DFT results

Q: What does RPBE//r²SCAN+rVV10 give for the reaction O-V(NMe2)3* + H2O + H2O → O-V(NMe2)2(OH)* + HNMe2 + H2O (co-reactant's ligand exchange; following O-H* + V(NMe2)4 → O-V(NMe2)3* + HNMe2; the grafted V is bonded to one O of the surface) on α-cristobalite SiO2(101) with 4.9 single silanols per nm² (1.63 nm² cell) (remark: not checked against measurements; the reference surface isn't in its lowest form; the reference surface relaxed to a lower form)?
A: The co-adsorption energy of both molecules before reaction (negative if bound) is -0.12 eV, the reaction energy (from the separated reactants to the separated products) is -0.38 eV, the reaction energy (from the separated reactants to the separated products, at the best site found) is -0.74 eV, the reaction energy (from the separated reactants to the adsorbed products, before desorption) is 0.05 eV and the desorption energy of both gaseous products is -0.43 eV.

Task: estimate the r²SCAN molecular dynamics result for the recoil ejection of Cl from the surface of hydroxylated m-HfO₂ (1̄11) with 2.3/nm² terminal OH and 2.3/nm² bridging OH, subsequently modified by adding HCl (0.8/nm²) (PKA: outermost Cl with 1 Cl–Hf bond to the surface, E_PKA = 6.114 eV, direction: outward normal, cell: 1.31 nm², temperature: 0 K, one trajectory).
Answer: greatest force pulling the Cl back 1.70 eV/Å, rise of the Cl at the greatest force 0.58 Å, angle of its flight from the normal (as the Cl comes clear) 3 degrees, kinetic energy of its lateral motion (as the Cl comes clear) 0.01 eV, kinetic energy of the slab (as the Cl comes clear) 0.12 eV and largest displacement in the slab (as the Cl comes clear) 0.29 Å